At the PET-OMat-S+D3(BJ) (machine-learned potential) level, alpha-AlH3 shows a bulk modulus of 31 GPa. When it is measured, the bulk modulus is 40 GPa.

According to DFT (LDA), Sn3Ge3Si2 (space group P3m1, No. 156) has a bulk modulus of 59 GPa.

At the MACE-MPA-0 (machine-learned potential) level, Co3PtGeSi3 (space group Pm, No. 6) shows a bulk modulus of 179 GPa.

At the PET-MAD-S 1.6 (machine-learned potential) level, Nb5MoC3As3 (space group P3m1) shows a bulk modulus of 200 GPa.

According to revPBE, CdSnAs2 (space group R-3m, No. 166) has a bulk modulus of 60 GPa.

According to EAM (force field), hcp Ru has a bulk modulus of 459 GPa. In experiments on Ru (P63/mmc), the bulk modulus is 320.8 GPa (300 K).

According to PET-OMat-S (machine-learned potential), Ta2Nb3N5 (space group P-6m2, No. 187) has a bulk modulus of 329 GPa.

According to SCAN, W (space group Im-3m) has a bulk modulus of 341 GPa. As measured, W (Im-3m) has a bulk modulus of 310 GPa (bcc).